First-principles data

r2SCAN ΔSCF on HSE06 geometries predicts that a Zr atom (bonded to 6 O at 1.98 to 2.41 Å; 7.3 Å from the defect's centre; 1.5 Å into the orthorhombic Hf0.5Zr0.5O2 from the interface) at an O vacancy with added H (charge +3; 1.4 Å into the amorphous SiO2 from the interface) in a stack of layer of (100)-oriented o-Hf0.5Zr0.5O2 with an amorphous SiO2 underlayer (remark: atoms' shifts narrowly missed their lab check; one small model of the interface; the alloy is an ordered stand-in; includes a wider rearrangement of the stack; atoms move off their sites; the passivant doesn't stay bonded at the defect) has a core-level Zr 3d binding-energy shift (relative to the same atom without the defect) of 0.58 eV.

r2SCAN+rVV10 gives a substitutional O impurity at the Sb site in Al2SbAs [P-4m2, No. 115] (an ordered alloy) a distance from the O atom to its nearest neighbour, Al (charge -1) of 1.73 Å and a displacement of the O atom from the lattice site (charge -1) of 1.22 Å.

hybrid DFT (HSE06) gives B on N's site next to C on N's site in h-BN [P63/mmc] (at the measured lattice, charge 0, spin 1/2, about C1 symmetry) a net spin on all the B atoms of 0.79 electrons, a net spin on all the C atoms of 0.08 electrons and a net spin on all the N atoms of 0.14 electrons.

r2SCAN+rVV10 predicts that wurtzite AlN co-doped with In (12.5% of cation sites) and Gd (12.5% of cation sites) (stress-free, one quasi-random Al36In6Gd6N48 cell, uniform polarization reversal through the layered hexagonal structure) (remark: 4f levels left out) has a volume per cation site (at the transition state) of 22.69 Å³, a c/a ratio (at the transition state) of 1.296 and a theoretical band gap (at the transition state) of 2.28 eV.

DFT (r2SCAN) gives the He interstitial in RuO2 [P42/mnm, No. 136] (most stable site, He next to 6 O and 2 Ru) (remark: run without spin, though r2SCAN would give the crystal moments) a shortest He-O distance of 1.89 Å, a shortest He-Ru distance of 2.31 Å and a distance of He from the nearest ideal O site of 1.63 Å.

RPBE predicts that the hcp Ti symmetric tilt grain boundary with boundary plane (11-21) and tilt axis [1-100] (pulled along its normal at 0 K with the lateral lattice held, 36-site bicrystal 5.1 Å across at its narrowest with boundaries 13 Å apart, 520 eV cutoff) (remark: not checked against measurements; a lower structure of the boundary may exist; the cell's two boundaries interact; usually a few % past an instability) has an ideal tensile strength (the highest normal stress) of 16.2 GPa.

transition-state theory on RPBE//r2SCAN+rVV10 predicts that the etch step (*Si)2SiBr2 + HCl(g) → (*Si)SiBr2Cl + *SiH (HCl breaking the Si-Si back bond; once the site has reacted with 1 Br2) on Si(100)-(2×1), with one Br on each dimer atom (1.18 nm² cell) (remark: r2SCAN+rVV10 missed its lab check on barriers; a barrierless path may exist; a lower path may exist; includes the strain of a crowded layer; one ligand starts as a bridge to another atom) has a log10 of the rate of crossing the barrier in s⁻¹ (from the gas at 1 Torr, per free site, 25 °C) of -41.9, a log10 of the rate of crossing the barrier in s⁻¹ (from the gas at 1 Torr, per free site, 250 °C) of -22.9 and a log10 of the rate of crossing the barrier in s⁻¹ (from the gas at 1 Torr, per free site, 600 °C) of -12.7.

DFT (r2SCAN) gives interstitial O near the Al2SiO5/GaN(0001) interface (0.0 Å into the amorphous Al2SiO5 from interface 2, the N face, (000-1), of GaN against Al2SiO5, bonded to 1 Al + 3 Ga at charge +2, bonded to 1 Ga + 2 Si at charge -2) (remark: one site in one model; its depth differs with its charge; the same calculation in HSE06 missed its lab check) an effective correlation energy U (charge 0) of 2.44 eV.

ωB97M-V/SMD//B3LYP-D4 with no outer waters gives the aqueous conversion of [Fe(C6H6O7)(H2O)3] (octahedral, quintet, ligand bound by 1 alcohol OH and 2 carboxyl O, protonated at carboxyl O and coordinated alcohol O) to [Fe(C6H6O7)(H2O)4] (octahedral, quintet, ligand bound by 1 alcohol OH and 1 carboxyl O, protonated at carboxyl O and coordinated alcohol O) (balanced by liquid water; ligand, in any protonation state: citrate) (remark: not checked against measurements) a standard Gibbs energy change at 25 °C of 13.8 kJ/mol.

ωB97M-V/SMD//B3LYP-D4 predicts that the aqueous cleavage of the Si-O bond of Si(OSi(OH)3)F2-OSi(OH)3 (a cluster model of SiO2) by acid hydrolysis with H3O⁺ (3 further explicit waters, etchant at 1 mol/L, an alternative to the lowest path found, associative path) (remark: this method missed its lab check; probably too high, as the hydronium must stay beside the bond) has a Gibbs energy barrier at 25 °C (largest rise from the reactants or any minimum reached first) of 78.2 kJ/mol.

hybrid DFT (HSE06) predicts that C on O's site with added H near the interface of amorphous HfO2 on amorphous InGa3Zn2O8 (0.1 Å into the amorphous HfO2 from interface 1) (remark: one site in one model; includes a wider rearrangement of the stack; the passivant doesn't stay bonded at the defect; not checked against measurements) has a binding energy (positive if bound) relative to interstitial H 4.9 Å into the amorphous InGa3Zn2O8 (Fermi level at the VBM of amorphous InGa3Zn2O8) of -0.86 eV, a binding energy (positive if bound) relative to interstitial H 4.9 Å into the amorphous InGa3Zn2O8 (Fermi level at mid-gap of amorphous InGa3Zn2O8) of -0.86 eV and a binding energy (positive if bound) relative to interstitial H 4.9 Å into the amorphous InGa3Zn2O8 (Fermi level at the CBM of amorphous InGa3Zn2O8) of -0.86 eV.

DFT (r2SCAN) gives an O atom (bonded to 1 In, 1 Ga and 2 Zn; 2.58 Å from the defect) at an O vacancy holding one H (charge -1; as H on metal; the missing O was bonded to 1 In, 1 Ga and 1 Zn; nearest metals Ga at 1.8 Å, Zn at 1.9 Å, Zn at 2.5 Å, In at 2.7 Å and Ga at 3.6 Å) in amorphous InGaZnO_x (In/Ga/Zn molar ratio 2/1/2) (remark: not checked against measurements; a learned potential made the glass; it may ionize in a larger cell; metals trap two of the electrons, and in HSE06 such forms are almost never as stable as charge +1; without the cell's charged background, about 0.2 eV higher per unit of positive charge; with the core hole its sign may differ) an initial-state O 1s binding-energy shift (relative to its element's mean in the defect-free film) of -0.52 eV and an initial-state O 1s binding-energy shift (relative to the same atom without the defect) of -0.31 eV.

r2SCAN with HSE06 band edges predicts that a substitutional Cu impurity at the Dy site in cubic Dy2O3 (on the 8a site with 6 O neighbours at a mean 2.28 Å) (remark: less sure for a partly filled d or f shell; the host's gap may be too narrow; this method missed its lab check) has a transition level above valence band (+1/0) of 0.92 eV, a transition level below conduction band (+1/0) of 4.54 eV, a transition level above valence band (0/-1) of 2.18 eV, a transition level below conduction band (0/-1) of 3.27 eV, a transition level above valence band (-1/-2) of 3.27 eV and a transition level below conduction band (-1/-2) of 2.19 eV.

r2SCAN ΔSCF on r2SCAN+rVV10 geometries gives a C atom (in CH3O3S; bonded to 3 H and S) of the adsorbed product of the step OH* + MeSO3H → O3SMe* + H2O on hydroxylated anatase TiO2(001), with 4.7 terminal OH per nm² (coverage 0.78 per nm²) (remark: not checked against measurements; the real surface's full reconstruction is left out; the product may have lower forms) a core-level C 1s binding-energy shift (relative to C bonded to 3 H and S in gaseous MeSO3H) of -0.97 eV, an initial-state part of the C 1s shift (relative to C bonded to 3 H and S in gaseous MeSO3H) of 0.31 eV and a final-state (screening) part of the C 1s shift (relative to C bonded to 3 H and S in gaseous MeSO3H) of -1.28 eV.

DFT-PBEsol predicts that the bcc Mo(001) / 6.7 C atoms per nm² / bcc Mo(001) junction (listed from the bottom up, close-packed rows parallel) (remark: the same calculation in r2SCAN missed its lab check; an idealized interface) has a work of separation (at the weakest cut) of 4.83 J/m².

ωB97X-D3(BJ) predicts that an intermediate minimum on the potential energy surface for the gas-phase ligand exchange WO2Cl2 + In(CH3)3 → WO2(CH3)Cl + In(CH3)2Cl (singlet, whose only reacting bonds are the old W-Cl and the new W-C) has a W-Cl distance (bond that the reaction breaks) of 2.33 Å, a W-Cl Mayer bond order (bond that the reaction breaks) of 1.00, a In-C distance (bond that the reaction breaks) of 2.84 Å, a In-C Mayer bond order (bond that the reaction breaks) of 0.14, a W-C distance (bond that the reaction forms) of 2.22 Å and a W-C Mayer bond order (bond that the reaction forms) of 0.92.